Simulation summary

Q: What does r²SCAN+rVV10 give for PbSn3(SO4)4F8 [P1]?
A: The density is 4.73 g/cm³, the energy above competing phases is 66 meV/atom and the cohesive energy is 4.21 eV/atom.

Task: estimate the r²SCAN+rVV10 result for Cs3In2AlTe6 [I4/mcm].
Answer: density 5.15 g/cm³, energy above competing phases 9 meV/atom and cohesive energy 3.14 eV/atom

Task: estimate the DFT-r2SCAN result for Nb₃SrBr₉ [P-1, No. 2].
Answer: density 4.45 g/cm³, energy above competing phases 30 meV/atom and cohesive energy 3.91 eV/atom

Q: What does DFT-PBEsol give for W₂TaScC₄ [P6₃mc, No. 186]?
A: The density is 12.40 g/cm³, the energy above competing phases is 37 meV/atom and the states at Fermi level is 0.19 per eV per atom.

Task: estimate the r²SCAN+rVV10 result for Sc₆AuLiI₁₂ [R-3, No. 148].
Answer: density 5.10 g/cm³, energy above competing phases -8 meV/atom and cohesive energy 3.73 eV/atom

Task: estimate the MS2 result for chromium(III) tantalate [I4₁md, No. 109].
Answer: density 7.57 g/cm³

Q: What does DFT-PBEsol give for Zr4N5Te [P-3m1]?
A: The density is 6.50 g/cm³, the energy above competing phases is 109 meV/atom and the states at Fermi level is 0.20 per eV per atom.

Task: estimate the DFT-r2SCAN result for AlZn₇Pt₄₈Ni₇La [F-43m, No. 216].
Answer: density 18.15 g/cm³, energy above competing phases 54 meV/atom, cohesive energy 5.32 eV/atom and states at Fermi level 0.93 per eV per atom

Q: What does r²SCAN+U+rVV10 give for MnMoTeO6 [P21212]?
A: The density is 5.19 g/cm³ and the energy above competing phases is 22 meV/atom.

Q: What does DFT-r2SCAN give for Ti₃AlN₄ [Pm-3m, No. 221]?
A: The density is 5.07 g/cm³, the energy above competing phases is 169 meV/atom, the cohesive energy is 6.30 eV/atom and the states at Fermi level is 0.37 per eV per atom.

Q: What does DFT-r2SCAN give for titanium niobate [P-1, No. 2]?
A: The density is 4.30 g/cm³, the energy above competing phases is 6 meV/atom and the cohesive energy is 6.76 eV/atom.
When TiNb2O7 (monoclinic, C2/m) is measured, the density is 4.34 g/cm³.

Q: What does DFT-r2SCAN give for Cu₂Ti₂O [P-3m1, No. 164]?
A: The density is 6.44 g/cm³, the energy above competing phases is 226 meV/atom, the cohesive energy is 4.98 eV/atom and the states at Fermi level is 0.49 per eV per atom.

Task: estimate the r²SCAN+rVV10 result for Sc₁₅Cs₇S₂₄ [P-31m, No. 162].
Answer: density 3.51 g/cm³, cohesive energy 5.17 eV/atom and states at Fermi level 0.228 per eV per atom

Task: estimate the r²SCAN+rVV10 result for HfY₂Ca₂Si₃O₁₃ [P-1, No. 2].
Answer: density 4.76 g/cm³, energy above competing phases 36 meV/atom and cohesive energy 6.92 eV/atom

Q: What does DFT-r2SCAN give for YGe₂ [Cmcm, No. 63]?
A: The density is 6.03 g/cm³, the energy above competing phases is 33 meV/atom, the cohesive energy is 4.61 eV/atom and the states at Fermi level is 0.43 per eV per atom.

Q: What does r²SCAN+rVV10 give for Sc₁₁Te₁₂Se₆ [C2/m, No. 12]?
A: The density is 5.09 g/cm³, the cohesive energy is 4.65 eV/atom and the states at Fermi level is 0.322 per eV per atom.

Task: estimate the DFT-r2SCAN result for La2N3H3 [Pnma].
Answer: density 5.59 g/cm³, energy above competing phases -51 meV/atom and cohesive energy 4.66 eV/atom

Q: What does DFT-r2SCAN give for InZr [Cmcm, No. 63]?
A: The density is 7.55 g/cm³, the cohesive energy is 4.39 eV/atom and the states at Fermi level is 0.674 per eV per atom.

Task: estimate the DFT-r2SCAN result for β-oxovanadium(V) phosphate.
Answer: density 3.23 g/cm³, energy above competing phases -72 meV/atom and cohesive energy 5.61 eV/atom

Q: What does DFT-r2SCAN give for CmN [Fm-3m, No. 225]?
A: The density is 13.58 g/cm³, the cohesive energy is 5.86 eV/atom and the states at Fermi level is 0.099 per eV per atom.

Task: estimate the DFT-r2SCAN result for Co₉LaGe₄ [I4/mcm, No. 140].
Answer: density 8.52 g/cm³, energy above competing phases 25 meV/atom, cohesive energy 4.62 eV/atom and states at Fermi level 0.61 per eV per atom

Q: What does DFT-r2SCAN give for Zn₂Be₃Ni [R-3m, No. 166]?
A: The density is 5.93 g/cm³, the energy above competing phases is 29 meV/atom, the cohesive energy is 3.36 eV/atom and the states at Fermi level is 0.23 per eV per atom.

Task: estimate the r²SCAN+rVV10 result for Be₅Sb₂Te₄ [Pnma, No. 62].
Answer: density 5.16 g/cm³, energy above competing phases 29 meV/atom and cohesive energy 3.49 eV/atom

Task: estimate the DFT-r2SCAN result for Sn₄HgAu₃Co₃ [C2/m, No. 12].
Answer: density 11.96 g/cm³, energy above competing phases 180 meV/atom, cohesive energy 3.34 eV/atom and states at Fermi level 0.35 per eV per atom